1. B2 VRu in #221, Li_V, 1 in 16: r2SCAN density of states within about 0.4 eV of the Fermi level 1.222 states/eV per atom
2. Be12Nb in I4/mmm, neutral Be vacancy (10-fold site), 52-atom cell: PBEsol density of states within about 0.4 eV of the Fermi level 0.215 states/eV per atom
3. Ga2 Mg1 Ti1 in #123, Cd_Mg, 1 in 8: HSE06 density of states within about 0.4 eV of the Fermi level 0.297 states/eV per atom
4. Al5 Mo1 in #182, Na_Al (site 1 of 3), 1 in 40: r2SCAN density of states within about 0.4 eV of the Fermi level 0.220 states/eV per atom